DFT results

Cu5PtMg6 in Cmmm; DFT-r2SCAN; CIELAB lightness: 91; CIE 1976 a* coordinate: -1; b* (CIELAB color): 2; CIELAB chroma: 3
CuAl2Si2O7F2 in Pnma; r2SCAN+U; average volume of copper atoms by Bader partitioning: 11.7 Å³; average volume of aluminum atoms by Bader partitioning: 3.1 Å³; average volume of silicon atoms by Bader partitioning: 2.8 Å³; average volume of oxygen atoms by Bader partitioning: 14.4 Å³; average volume of fluorine atoms by Bader partitioning: 12.1 Å³
ScYTeSe in R3m; DFT-r2SCAN; real part ε1 of the complex permittivity for 633 nm light: -3.4; Im(ε) at 633 nm: 7.6
C22H24N6O12Zn2 in P-1; DFT-HSE06; calculated minimum direct energy gap: 4.96 eV; calculated electronic band gap Eg with SOC included: 4.96 eV
GaIr2Y4 in R-3m; DFT-r2SCAN; interband contribution to ε2 at 0.5 eV: 47; interband contribution to ε2 at 0.75 eV: 37; interband contribution to ε2 at 1 eV: 28; interband contribution to ε2 at 1.25 eV: 23; interband contribution to ε2 at 1.5 eV: 18; interband contribution to ε2 at 2 eV: 11
AuY4CSb in Cmcm; DFT-r2SCAN; real part ε1 of the complex permittivity for 633 nm light: 6.1; Im(ε) at 633 nm: 12
Li5VO4 in P-1; r2SCAN+U; effective mass of electrons: 19.00 m0
BiGa4Pd15 in P4/mmm; DFT-r2SCAN; Vzz(Bi): 9.79 ×10²¹ V/m²; quadrupole asymmetry parameter for bismuth: 0.00; Bi quadrupolar coupling magnitude: 99.9 MHz; highest nuclear quadrupole resonance frequency of bismuth: 16.7 MHz